orthorhombic Hf2Co (No. 70), treated as non-magnetic / PBE / bulk elastic modulus 131 GPa
rock-salt MgS (Fm-3m) / G0W0@r2SCAN / smallest direct quasiparticle gap from G0W0 on top of r2SCAN 5.77 eV / energy of the minimum direct gap above Eg in r²SCAN-based G₀W₀ 0.92 eV